Task: estimate the PBEsol result for monoclinic Cl₂I₂In₂RbTl (P2/m).
Answer: mean distance from I to its 6 nearest neighbours 3.370 Å and mean distance from Cl to its 6 nearest neighbours 3.369 Å